Ge₂SnPbC₂ (Imm2), (1,1) superlattice | DFT (PBEsol) (remark: doubtful: the cells may differ in a second way, such as a distortion that only some of them made, so their differences needn't come from the stated change) | mean nearest-neighbour (NN) distance of lead for a coordination number of 2: 2.398 Å